Computed values

With r2SCAN+rVV10, we obtain for CoCp(CO)2 adsorbed on bare InP(110) (coverage 0.68 per nm², intact) a surface distortion energy of 0.25 eV, an E_def(adsorbate) of 0.13 eV, a ΔE_int of the deformed adsorbate and slab of -1.37 eV and an E_ads,nl (nonlocal dispersion part of the adsorption energy) of -0.46 eV.